First-principles data

Within r2SCAN+rVV10, α-cristobalite SiO2(101) with 4.9 single silanols per nm², after adsorbing 1.2 HCl per nm² (1.63 nm² cell) (remark: from a provisional projection) is found to have an average H–O ICOHP of added H bonded to 1 O of -7.84 eV and an ICOBI bond index of the H–O bonds, averaged over added H with O coordination number 1 of 0.61.

initially bare anatase TiO2(101), after adsorbing 0.9 HBr per nm² (1.16 nm² cell) was studied in r2SCAN+rVV10 (remark: from a provisional projection), where its average H–O ICOHP of added H bonded to 1 O equals -9.07 eV and its ICOBI bond index of the H–O bonds, averaged over added H with O coordination number 1 equals 0.73.

Within r2SCAN+rVV10, HF-covered hydroxylated monoclinic HfO₂(1̄11) (terminal OH 2.3 nm⁻², bridging OH 2.3 nm⁻², HF 4.6 nm⁻²) (1.31 nm² cell) (remark: a rebuilt layer, which a real surface needn't reach; from a provisional projection) is found to have an average H–O ICOHP of added H bonded to 1 O of -9.02 eV and an ICOBI bond index of the H–O bonds, averaged over added H with O coordination number 1 of 0.74.

Within r2SCAN+rVV10, a rearranged form of fluorinated wurtzite ZnO(10-10), with F, after adsorbing 1.5 HF per nm² (1.34 nm² cell) (remark: a rebuilt layer, which a real surface needn't reach; from a provisional projection) is found to have an average H–O ICOHP of added H bonded to 1 O of -9.39 eV and an ICOBI bond index of the H–O bonds, averaged over added H with O coordination number 1 of 0.79.

restructured a-Al₂O₃ with OH groups after adsorption of 5.4 HCl molecules per nm² (1.11 nm² cell) was studied in r2SCAN+rVV10 (remark: a rebuilt layer, which a real surface needn't reach; from a provisional projection; one patch of a glass that a learned potential made), where its average H–O ICOHP of added H bonded to 1 O equals -8.94 eV and its ICOBI bond index of the H–O bonds, averaged over added H with O coordination number 1 equals 0.72.

initially bare bixbyite In2O3(111), after adsorbing 1.7 HF per nm² (1.78 nm² cell) was studied in r2SCAN+rVV10 (remark: from a provisional projection), where its average H–O ICOHP of added H bonded to 1 O equals -9.33 eV and its ICOBI bond index of the H–O bonds, averaged over added H with O coordination number 1 equals 0.83.

an initially uncovered monoclinic-phase ZrO₂ (1̄11) facet following adsorption of 0.8 HF per square nanometre (1.33 nm² cell) was studied in r2SCAN+rVV10 (remark: from a provisional projection), where its average H–O ICOHP of added H bonded to 1 O equals -9.32 eV and its ICOBI bond index of the H–O bonds, averaged over added H with O coordination number 1 equals 0.80.